{"compound": "ordered Ga0.75Al0.25N", "space_group": "P3m1", "system": "+2% biaxial strain in the (0001) plane", "method": "DFT-PBEsol", "perpendicular strain ε⊥ along the (0001) normal [%]": -1.005}
{"compound": "PbSnS2", "space_group": "R-3m", "system": "+0.5% biaxial strain in the (11-20) plane", "method": "PET-OMat-S (machine-learned potential)", "mean atomic volume [Å³/atom]": 26}